DFT results

Within HSE06 hybrid DFT, a neutral Al-on-Ag antisite in TiAgCuAl in P4mm (32-atom cell, from the pure elements) (remark: doubtful: it includes the strain energy of another functional's geometry) is found to have an energy of formation of -1.03 eV.

Co2Al5 in P63/mmc was studied in HSEsol (remark: doubtful: the average over energy may be far from the value at the Fermi level itself, and can even change the other way), where its N(E) within ~0.4 eV of EF equals 0.140 states/eV per atom.

trigonal MgCd3STe3 in P3m1 was studied in N12-SX, where its calculated smallest valence-to-conduction band gap at the same k-point equals 1.695 eV and its directionally averaged hole effective mass (harmonic mean) equals 0.314 m0.

Within HSE06 hybrid DFT, hexagonal K6InTe4Cl in P63mc is found to have a calculated largest Eg near the Fermi energy of 2.855 eV and a calculated energy gap between occupied and unoccupied states of 2.855 eV.